tetragonal ordered Mg$_{0.2}$Cd$_{0.8}$Se [I-4, No. 82] / r²SCAN+rVV10 / shear modulus of elasticity 15 GPa / elastic modulus 41 GPa
tetragonal Rb$_2$TlInSe$_4$ [I-42m, No. 121] / r²SCAN / shear modulus of elasticity 13 GPa / elastic modulus 32 GPa
monoclinic Ba$_3$TeO$_6$ [P2$_1$/c, No. 14] / r²SCAN / shear modulus of elasticity 34 GPa / elastic modulus 91 GPa
CoAl5Te3O18 [C2/m] / r²SCAN / shear modulus of elasticity 145 GPa / elastic modulus 359 GPa
monoclinic CaGdTiMoO$_6$ [P2$_1$, No. 4] / r²SCAN+U / shear modulus of elasticity 76 GPa / elastic modulus 195 GPa
MgHf(BO3)2 [R-3] / r²SCAN+rVV10 / shear modulus of elasticity 89 GPa / elastic modulus 224 GPa
tetragonal BaSi$_2$ [I4$_1$/amd, No. 141] / r²SCAN / shear modulus of elasticity 18 GPa / elastic modulus 48 GPa
orthorhombic FeNi$_2$Pt [Cmcm, No. 63] / r²SCAN / shear modulus of elasticity 88 GPa / elastic modulus 234 GPa
hexagonal ordered W$_{0.75}$Mo$_{0.25}$S$_2$ [P-6m2, No. 187] / r²SCAN+rVV10 / shear modulus of elasticity 42 GPa / elastic modulus 103 GPa
monoclinic NbO$_2$ [P2$_1$/c, No. 14] / r²SCAN / shear modulus of elasticity 87 GPa / elastic modulus 232 GPa [lab value: NbO2 (tetragonal, I41/a): shear modulus 97.19 GPa (296 K, Hill average from single-crystal constants, ultrasonic pulse)]
GaHfN2 [P3m1] / r²SCAN+rVV10 / shear modulus of elasticity 68 GPa / elastic modulus 183 GPa
trigonal Cu$_3$Zn$_2$Ga [P-3m1, No. 164] / r²SCAN / shear modulus of elasticity 42 GPa / elastic modulus 114 GPa
hexagonal PaAuSn [P6$_3$/mmc, No. 194] / GGA-PBEsol / shear modulus of elasticity 41 GPa / elastic modulus 109 GPa
triclinic Y$_7$Ac$_8$ScO$_{24}$ [P-1, No. 2] / r²SCAN / shear modulus of elasticity 67 GPa / elastic modulus 174 GPa
Ba2Nb5O9 [P4/mmm] / r²SCAN+rVV10 / shear modulus of elasticity 119 GPa / elastic modulus 298 GPa
triclinic TlBiHf$_2$(BO$_3$)$_4$ [P-1, No. 2] / r²SCAN / shear modulus of elasticity 44 GPa / elastic modulus 116 GPa